Computed values

Compound & Space group & Theory & Remark & Average Fermi velocity [10⁵ m/s] \\
\hline
PtCo3 & Pm-3m & r²SCAN & doubtful & 3.855 \\